Simulation summary

TiNbN2 (P4/mmm); PBE; mean atomic volume: 10.2 Å³ per atom
HfFe2 (#227), FM state; PBE (remark: doubtful: it includes the strain energy of another functional's geometry); formation energy: -0.32 eV atom⁻¹